Calculated properties

Q: What does PBE+D3 give for Bi substituting for S in HgS [P3221] (1 in 12)?
A: The total spin moment m<sub>s</sub> of the cell is 1 μ_B and the maximum local spin moment is 0.236 μ_B.

Task: estimate the PBE result for ordered Ga<sub>0.5</sub>In<sub>0.5</sub>Sb [P3m1] (remark: doubtful).
Answer: single-crystal elastic constant C44 18.86 GPa, VRH Poisson's ratio 0.275 and H<sub>V</sub> (empirical estimate) 3.243 GPa